Simulation summary

ordered Hf0.6Zr0.4S1.2Te0.8 (P1, no. 1)
functional: HSE03
average DOS within approximately ±0.4 eV of the Fermi level: 0.167 states/eV per atom